{"formula": "CaAl2Ge2", "sg": "P-3m1", "case": "+1.6% uniaxial strain along [0001], other dimensions held", "xc": "PBE", "average nearest-neighbor distance [Å]": 2.665, "min. Ca–1NN distance [Å]": 3.082, "longest Ca–neighbour distance in the first coordination sphere [Å]": 3.082}